[HSE] rhombohedral MgCo₂BiO₆ (R3, #146): DOS within ~0.4 eV of EF = 0.213 states/eV per atom
[GGA-PBEsol] tetragonal MnAlSi (P4/nmm, #129): DOS within ~0.4 eV of EF = 0.540 states/eV per atom, spin polarization ratio near the Fermi energy = -42.04 %, maximum local spin moment = 1.573 μB
[BEEF-vdW] LiVO2 (I41/amd): DOS within ~0.4 eV of EF = 0.503 states/eV per atom, maximum local spin moment = 1.612 μB
[HSE] monoclinic Ta₄NbMo₂C₇ (Cm, #8), Cr at the Mo position (site 1 of 2), 1 in 6 (remark: doubtful: the cell isn't fully relaxed): DOS within ~0.4 eV of EF = 0.275 states/eV per atom, spin polarization ratio near the Fermi energy = 0.22 %, net spin magnetic moment per cell = 2.852 μB, maximum local spin moment = 2.565 μB